Calculated properties

zinc blende CuCl, (110) slab, 5.8 Å film by GGA-PBE (remark: doubtful: the cells may differ in a second way, such as a distortion that only some of them made, so their differences needn't come from the stated change) => electron affinity 3.83 eV
ZrO2 (Ccce), Y substituting for Zr, under +1.5% of biaxial strain in the (110) plane, 25% Y by GGA-PBE => computed widest band gap in the vicinity of the Fermi level 4.213 eV, computed highest occupied to lowest unoccupied eigenvalue gap 0.000 eV [observed: ZrO2 (phase not stated): band gap = 5.8 eV (gate oxide)]
hexagonal NaLi2Sb (P6_3mc) by GGA-PBEsol => effective mass of electrons 0.34 m0
γ-GaSe, neutral missing Ga atom (VGa) (site 1 of 2), under -1% of biaxial strain in the (0001) plane, 28-atom cell, Ga-rich by LDA (remark: doubtful: it includes the strain energy of another functional's geometry) => E_f 2.58 eV
monoclinic Bi2Sb2STe2Se3 (Cm) by PET-MAD-S 1.6+D3(BJ) (machine-learned potential) => mean atomic volume 29.5 A^3/atom
monoclinic MnPtS4 (P2/m), isolated sheet, 1 layer by HSE => largest atomic spin magnetic moment 3.456 μ_B
trigonal ordered Hg0.5Zn0.5Se (P3m1), (11-20) slab, 4.1 Å film by GGA-PBE => ionization potential (IP) 5.85 eV
monoclinic ordered Ge0.375Si0.625 (Pm) by HSE03 => computed widest band gap in the vicinity of the Fermi level 0.863 eV, computed highest occupied to lowest unoccupied eigenvalue gap 0.863 eV
trigonal Ga6AsP2Sb3 (P31m), (10-10) slab, 18.7 Å film by LDA => ionization potential (IP) 4.59 eV
LaGaO3, thin film exposing the (100) face, about 8 Å thick, with Se for the outermost O by PBEsol+D3(BJ) => computed E_g (direct) 0.943 eV
Li2F (P-3m1), C substituting for F, 1 in 9 by GGA-PBEsol (remark: doubtful: it includes the strain energy of another functional's geometry) => substitution energy 8.24 eV
trigonal Sc5AlN6 (P31m) by PET-OMAD-S (machine-learned potential) (remark: doubtful: the cell and its end members may not have kept one structure) => mixing energy relative to AlN and ScN in the P63mc structure 60.21 meV per atom
orthorhombic ordered W0.5Mo0.5Te2 (Pmn2_1), isolated sheet, 1 layer by rev-vdW-DF2 => DOS near E_F (about ±0.2 eV) 0.185 states/eV per atom
WMoO6 (Amm2), sheet, 3 layers by r2SCAN+rVV10 (remark: doubtful) => electron work function 9.00 eV
TaSnSe4, isolated sheet by GGA-PBEsol => DOS near E_F (about ±0.4 eV) 0.345 states/eV per atom
MnP-type PtSi, (001) slab, 11.8 Å film by GGA-PBEsol => E_surf 1.71 J m-2
monoclinic ZrSnS4 (P2/m), isolated sheet, 3 layers by r2SCAN+D3(BJ) => computed E_gap 0.51 eV
TiS2 (P63/mmc), sheet, 4 layers by r²SCAN => ionization potential (IP) 6.52 eV
gamma-Ni, (110) slab, 3.7 Å film by GGA-PBEsol => net magnetic moment μ 0.75 μB per atom
orthorhombic MoReS2Te2 (Imm2), substitutional Bi impurity at the Re site (BiRe), 1 in 4 by revTPSS (remark: doubtful: it includes the strain energy of another functional's geometry) => substitution energy 2.31 eV
monoclinic ordered Hf0.4Zr0.6N (C2/m), neutral missing N atom (VN) (next to 6 Hf), 30-atom cell, from the pure elements by r²SCAN (remark: doubtful: it includes the strain energy of another functional's geometry) => E_f 3.58 eV
orthorhombic ZrGe2 (Cmcm), (001) slab, 7.5 Å film by PET-MAD-S 1.6 (machine-learned potential) => E_surf 1.31 J m-2
ordered W0.5Mo0.5O2, isolated sheet by HSE06@PBE => electron affinity 4.88 eV
hexagonal NbMoSe4 (P-6m2), neutral Mo antisite on the Nb site (MoNb), 24-atom cell, from the pure elements by r2SCAN+rVV10 (remark: doubtful: it includes the strain energy of another functional's geometry) => E_f 0.60 eV